Simulation summary

compound  space group  theory  result
Al3O7P  R3m, rhombohedral  r2SCAN  first-order pressure coefficient of the electronic gap 45.6 meV/GPa; calculated band gap volume deformation potential -8.57 eV; calculated change in the smallest direct energy gap per unit volumetric strain -7.85 eV; bulk modulus under hydrostatic loading 188 GPa
Rh5Ni4  I4/mmm, tetragonal  r2SCAN  average Bader volume of Ni 10.8 Å³; average Bader volume of Rh 14.1 Å³